Simulation summary

compound	space group	case	method	remark	result
Si2N2O	-	knocked-on silicon atom, sinoite-type, c < b < a setting, N_3O_1 site, 200-atom supercell, 0 K, PKA direction ~3° from [-100], 15° from a nearest-neighbour bond direction, impact parameter 0.2 Å to the Si atom 3.1 Å ahead, one run with a 27.1 eV PKA	r²SCAN	not checked against measurements	stored energy E_stored of the displacement damage after structural relaxation 8.58 eV
GaSb	F-43m	knocked-on antimony atom, single 8.29 eV recoil event, 4 Ga nearest neighbours, 144-atom supercell at 0 K, initial velocity ~3° from [-1-1-1] and 3° from the vector to one of those neighbours, aimed to miss the Ga atom 2.6 Å ahead by 0.1 Å	HSE06 on r2SCAN geometries	not checked against measurements	stored energy E_stored of the displacement damage after structural relaxation 4.65 eV
Sb2Te3	-	knocked-on antimony atom, tetradymite structure, PKA bonded to 6 Te, 140-atom supercell at 0 K, r2SCAN+rVV10 lattice, recoil along [-0.84 1 -0.16 -0.28], 14° from the nearest bond direction, impact parameter 0.8 Å with the Te atom 3.1 Å ahead, single trajectory at 10.9 eV recoil energy	HSE06 on r2SCAN geometries	not checked against measurements	stored energy E_stored of the displacement damage after structural relaxation 0.97 eV
WSe2	-	knocked-on selenium atom, 2H polytype, bonded to 3 W, 150-atom cell at 0 K, r2SCAN+rVV10 lattice, recoil about 3° off [0001] and 47° from a bonded neighbour, impact parameter 0.2 Å to the Se atom 3.3 Å ahead, single trajectory at 42.8 eV recoil energy	PBEsol on r2SCAN geometries	not checked against measurements; run without spin, though a magnetic state lies lower	stored energy E_stored of the displacement damage after structural relaxation 7.94 eV
InGaAs2	-	knocked-on gallium atom, ZB with CuAu ordering, 4 As nearest neighbours, 144-atom cell, 0 K, PKA direction [0.33 -1 -0.5], 25° off the nearest-neighbour bond, straight-line miss distance 1.0 Å at the As atom 2.3 Å ahead, single run at 11.9 eV	RPBE on r2SCAN geometries	not checked against measurements	stored energy E_stored of the displacement damage after structural relaxation 3.15 eV
MgO	Fm-3m	knocked-on magnesium atom, one 74 eV recoil event along [-1 -0.88 -0.23] in a 184-atom cell at 0 K, 6-fold coordinated by O, launched 42° from the vector to a bonded neighbour, initial line of flight passing 0.6 Å from the Mg atom 2.9 Å ahead	r²SCAN	not checked against measurements; may depend on the cell's size, as an interstitial ended nearer an image of its vacancy	stored energy E_stored of the displacement damage after structural relaxation 10.02 eV
HfO2	-	knocked-on oxygen atom, monoclinic P2_1/c baddeleyite structure with a < b < c and β = 99°, CN = 3 (Hf), 192-atom cell, 0 K, knock-on direction [0.28 -0.91 -1], 45° off aiming at a bonded neighbour, line of flight 0.3 Å from the O atom 2.5 Å in front	r2SCAN molecular dynamics	not checked against measurements	E_stored (relaxed defects, E_PKA = 39.1 eV) 5.08 eV; E_stored (relaxed defects, E_PKA = 42.8 eV) 5.08 eV
GaP	F-43m	recoiling Ga atom, bonded to 4 P, 144-atom cell at 0 K, kicked along [1 1 0.17], 28° from pointing at a bonded neighbour, on a line that passes 0.5 Å from the Ga atom 3.8 Å ahead, one trajectory after a recoil of 35.7 eV	HSE06 on r2SCAN geometries	not checked against measurements; the atoms were still rearranging at a trajectory's end	stored energy E_stored of the displacement damage after structural relaxation 7.69 eV
GaN	P63mc	knocked-on gallium atom, wurtzite lattice, 4 N nearest neighbours, simulation cell of 192 atoms at 0 K, initial velocity at roughly 3° to [000-1] and 69° to the direction towards a bonded neighbour, along a line passing 0.2 Å from the N atom 3.2 Å in front, a single 51.4 eV recoil event	r²SCAN	not checked against measurements	stored energy E_stored of the displacement damage after structural relaxation 6.51 eV
InGaZnO4	-	knocked-on oxygen atom, layered, Ga/Zn-ordered structure, axes b < a < c, bonded to 1 Ga and 3 In, 182-atom cell at 0 K, kicked along [-1 0.76 0.51], 20° from pointing at a bonded neighbour, on a line that passes 0.8 Å from the In atom 2.1 Å ahead, one trajectory after a recoil of 29.7 eV	r²SCAN	not checked against measurements; may depend on the k-points and the cell's size	stored energy E_stored of the displacement damage after structural relaxation 6.12 eV
AlAs	F-43m	knocked-on arsenic atom, single 13.1 eV recoil event, 4 Al nearest neighbours, 144-atom supercell at 0 K, initial velocity ~3° from [100] and 52° from the vector to one of those neighbours, aimed to miss the Al atom 4.3 Å ahead by 1.9 Å	r²SCAN	not checked against measurements	stored energy E_stored of the displacement damage after structural relaxation 5.72 eV